DFT results

Task: estimate the TM result for a (110) slab of YbBr2 (ytterbium(II) bromide) [No. 60] (10.1 Å film) (remark: doubtful: it includes the strain energy of another functional's geometry).
Answer: surface formation energy 0.3 J/m²